{"compound": "gaseous AlCl2(NCO)", "system": "name: dichloro(isocyanato)aluminium", "method": "binary-encounter-Bethe (BEB) theory on G0W0 levels//ωB97X-D3(BJ)", "remark": "not checked against measurements", "k_ion (Maxwellian electrons, k_BT = 2 eV) [m³/s]": 1.6e-16, "k_ion (Maxwellian electrons, k_BT = 3 eV) [m³/s]": 1.8e-15, "k_ion (Maxwellian electrons, k_BT = 5 eV) [m³/s]": 1.4e-14, "k_ion (Maxwellian electrons, k_BT = 10 eV) [m³/s]": 8.5e-14}
{"compound": "reaction Ti(N(CH3)2)2Cl2* + SiI3* → Ti(N(CH3)2)2Cl* + SiClI3* on Si-terminated C49-TiSi2(021) (axes a < c < b)", "method": "harmonic transition-state theory on optB88-vdW//rev-vdW-DF2", "remark": "the same calculation in rev-vdW-DF2 missed its lab check on barriers; the surface itself rearranges; an adsorbate has partly split; further bonds break past the saddle", "log₁₀(k_1/s⁻¹), forward step, per site with θ = 1 for each adsorbed reactant, T = 200 °C": 1.3, "log₁₀(k_1/s⁻¹), forward step, per site with θ = 1 for each adsorbed reactant, T = 300 °C": 3.5, "log₁₀(k_1/s⁻¹), forward step, per site with θ = 1 for each adsorbed reactant, T = 400 °C": 5.0}
{"compound": "a-GaZnO (Ga:Zn = 1:1)", "system": "O atom (bonded to 3 Ga and 1 Zn at 1.89 to 2.15 Å), defect-free, quenched sample 8", "method": "r²SCAN with semicore states", "remark": "such values missed their lab check; a learned potential made the glass", "NQCC C_Q for ¹⁷O [MHz]": -3.05}
{"compound": "HfZrO4", "space_group": "Pc", "system": "F on O's site next to W on Hf's site, polar orthorhombic phase, Hf and Zr in alternate (001) planes, charge +1, spin 1, on the O site with 2 Hf and 1 Zr at a mean 2.11 Å, about C1 symmetry, nucleus: Zr with 7 O at 2.03 to 2.29 Å, 3.38 Å from the atom with the most spin", "method": "DD-PBE0 on HSE06 geometries", "remark": "hardly checked against measurements for such a metal; the isotropic part is numerically unsure by about 3 MHz; the isotropic part lacks core polarization", "isotropic component of the ⁹¹Zr hyperfine tensor [MHz]": -8.15}
{"compound": "amorphous In-Ga oxide (In:Ga = 2:1)", "system": "In atom (bonded to 6 O; to 5 O without the defect; 3.85 Å from the defect) at interstitial H (charge -1; as H on metal; nearest metals Ga at 1.6 Å, In at 2.5 Å, In at 2.8 Å, In at 3.0 Å and Ga at 3.2 Å)", "method": "r²SCAN", "remark": "such values missed their lab check, which had only other elements; a learned potential made the glass; usually not the lowest form at this charge", "¹¹⁵In C_Q [MHz]": 166, "quadrupolar asymmetry": 0.47}
{"compound": "amorphous In-Zn oxide (In:Zn = 2:1)", "system": "In atom (bonded to 5 O; to 6 O without the defect; 2.24 Å from the defect) at an O vacancy with one H 3.8 Å away (charge -1; as H on metal; the missing O was bonded to 3 In and 1 Zn; the metals nearest to the vacant site are Zn at 1.8 Å, In at 1.8 Å, In at 2.2 Å, Zn at 2.9 Å and In at 3.2 Å)", "method": "r²SCAN", "remark": "such values missed their lab check, which had only other elements; a learned potential made the glass; it may ionize in a larger cell; metals trap two of the electrons, and in HSE06 such forms are almost never as stable as charge +1", "¹¹⁵In C_Q [MHz]": 261, "quadrupolar asymmetry": 0.63}
{"compound": "zinc-blende InP", "space_group": "F-43m", "system": "Cd on In's site next to interstitial H, charge 0, C3v symmetry, further mode above the host's phonon bands: the highest of 2, largest on a P with 1 Cd and 3 In as neighbours", "method": "r²SCAN", "ν_harm [cm⁻¹]": 354}
{"compound": "Ru", "space_group": "P63/mmc", "system": "S migration by the interstitial mechanism, in the fastest direction, within the (001) plane", "method": "r²SCAN + harmonic transition-state theory", "remark": "not checked against measurements; the small cell strains the interstitial, raising its energy; the small cell strains the saddle, raising its energy; most of the impurity would be trapped at vacancies, so a measured diffusivity would be lower", "log10 of the diffusion coefficient in m²/s at 100 °C": -18.3, "log10 of the diffusion coefficient in m²/s at 400 °C": -12.9, "log10 of the diffusion coefficient in m²/s at 800 °C": -10.4, "Arrhenius activation energy E_a of diffusion at 400 °C [eV]": 0.90, "base-10 logarithm of the Arrhenius prefactor for diffusion in m²/s at 400 °C": -6.2}